We ran DFT-HSE06 on a magnesium-for-gallium substitution next to a magnesium-for-gallium substitution in monoclinic Ga2O3 (charge +1, spin 3/2, on the Ga site with 6 O at a mean 2.00 Å and the Ga site with 6 O at a mean 2.00 Å, about C1 symmetry, nucleus: Ga with 4 O at 1.80 to 1.91 Å, 1.91 Å from the atom with the most spin) (remark: the isotropic part lacks core polarization) and found that its A_iso(⁶⁹Ga) is -26.8 MHz and its Ga-69 dipolar hyperfine constant A_dip (A∥ = A_iso + 2A_dip) is 0.73 MHz.

We ran B3LYP-D4/C-PCM with no outer waters on [TaO(C6H8N3O2)(OH)2]⁰(aq) (distorted octahedral, singlet, ligand bound by 1 amine N, 1 carboxyl O and 1 ring N, protonated at ring N; ligand, in any protonation state: L-histidinate) and found that its distance from the most positive H to its bonded O atom is 0.968 Å, its E_ZPE is 474.7 kJ mol⁻¹ and its co-ordination number of the tantalum centre is 6.

When an added oxygen atom in amorphous Pd80Si20 (in one cell, at the most stable site, with nearby atoms Si 1.66, Pd 2.23, Pd 2.27, Pd 2.44 Å away) is calculated with DFT-r2SCAN (remark: a learned potential made the glass), the lowest of the three O vibrational frequencies with host atoms fixed is 219 1/cm, the ν2 of O (fixed host, ν1 ≤ ν2 ≤ ν3) is 253 1/cm and the O vibrational frequency (frozen host, highest of three modes) is 632 1/cm.

When a Ga atom (bonded to 4 O; 3.37 Å from the defect) at interstitial H (charge +1; as a hydroxyl; nearest metals Zn at 2.4 Å, Zn at 2.4 Å, Zn at 2.6 Å, Ga at 2.7 Å and Zn at 2.7 Å) in amorphous Ga-Zn-O with Ga:Zn = 1:1 is calculated with DFT-r2SCAN (remark: not checked against measurements; a learned potential made the glass; includes a lasting rearrangement of the glass; without the cell's charged background, about 0.2 eV higher per unit of positive charge; with the core hole its sign may differ), the Ga 1s binding energy shift without final-state effects, relative to the Ga average in the defect-free film is 0.59 eV and the defect-induced initial-state shift in the Ga 1s binding energy of the same atom is 0.12 eV.

We ran HISS on interstitial H in amorphous In-Sn oxide (In:Sn = 5:1) (155-atom sample no. 4) (remark: a learned potential made the glass; the activation energy is too high, to judge by measurements on In-Ga-Zn oxides) and found that its minimax barrier for long-range diffusion starting at the lowest-energy site, charge state +1 is 1.67 eV.

We ran LAK on r²SCAN geometries on an O atom (bonded to 2 Ga and 1 Zn; 3.49 Å from the defect) at an O vacancy (charge 0; the missing O was bonded to 2 Ga and 1 Zn; nearest metals Ga at 1.2 Å, Ga at 1.6 Å, Zn at 2.5 Å, Ga at 3.1 Å and Ga at 3.3 Å) in amorphous Ga-Zn oxide (Ga:Zn = 5:1) (remark: such values missed their lab check; a learned potential made the glass) and found that its ¹⁷O C_Q is 5.16 MHz.

When indium diffusion along the (11-22)[1-100] symmetric tilt grain boundary in hexagonal close-packed ruthenium is calculated with DFT-PBEsol (remark: the same calculation in r2SCAN missed its lab check), the diffusion barrier of the In_RuV_Ru pair along [1-100] is 2.44 eV and the diffusion barrier of the In_RuV_Ru pair along [11-2-3] is 1.95 eV.

We ran LAK ΔSCF on r²SCAN geometries on the metal atom (of those within 4 Å) whose 1s level changes most at interstitial H (charge +1) in amorphous In-Ga-Zn oxide (In:Ga:Zn = 2:2:1) (remark: not checked against measurements; a learned potential made the glass; some sites include a lasting rearrangement of the glass) and found that its site-to-site variation (1σ) in the Zn 2p core-level shift across the 11 sites where the atom in question is Zn is 0.33 eV.

We ran ωB97X-D3(BJ) on an intermediate of the gas-phase protolysis Ru(CH3)Cp(CO)2 + CH3CH2OH → Ru(CH3CH2O)Cp(CO)2 + CH4 (singlet, in which the incoming O or N is bound to a CO's carbon, off the path) and found that its length of the Ru–C bond that is cleaved in the reaction is 2.58 Å, its Mayer bond order for the ruthenium–carbon bond that undergoes cleavage in the reaction is 0.25, its length of the H–O bond that is cleaved in the reaction is 2.95 Å, its Mayer bond order for the hydrogen–oxygen bond that undergoes cleavage in the reaction is 0.00, its distance between the Ru and O atoms that become bonded in the reaction is 2.88 Å and its Ru–O Mayer BO (bond made in the reaction) is 0.00.

When a Si atom (bonded to 2 O at 1.60 to 1.90 Å, 1 C at 1.90 Å and 1 Si at 2.44 Å; 1.6 Å from the defect's centre; 0.6 Å into the amorphous SiO2 from the interface) at an O vacancy with added H (charge +1; 0.7 Å into the amorphous SiO2 from the interface) in a stack of SiO2 on a 4H-SiC(11-20) substrate is calculated with HSE06 ΔSCF (remark: atoms' shifts narrowly missed their lab check; one small model of the interface; the passivant doesn't stay bonded at the defect; the frozen core made Si's shifts 12% too large in test molecules; includes this model's interface dipole), the Si 2p core-level shift (CLS) referenced to the average binding energy inside the 4H-SiC with the defect absent is 2.15 eV.

We ran LAK on r²SCAN geometries on an O atom (bonded to 2 In and 1 Ga; 2.99 Å from the defect) at an O vacancy with one H 2.5 Å away (charge -1; as H on metal; the missing O was bonded to 2 In, 1 Ga and 1 Zn; the metals nearest to the vacant site are In at 1.6 Å, Ga at 1.7 Å, Zn at 2.3 Å, In at 2.6 Å and In at 3.5 Å) in amorphous indium gallium zinc oxide with an atomic ratio of In:Ga:Zn = 2:3:1 (remark: such values missed their lab check; a learned potential made the glass; metals trap two of the electrons, and in HSE06 such forms are almost never as stable as charge +1) and found that its ¹⁷O C_Q is 5.76 MHz.

We ran r²SCAN on r²SCAN+rVV10 geometries on a surface Ti atom (bonded to 5 O, and to N of the adsorbate; 0.6 Å below the adsorbate-free surface's top heavy atom) beside intact adsorbed SiMe3(NMe2) on bare (101) surface of anatase TiO2 (at a coverage of 0.86/nm²) and found that its net Bader charge of the titanium atom in the ground state is 2.29 e.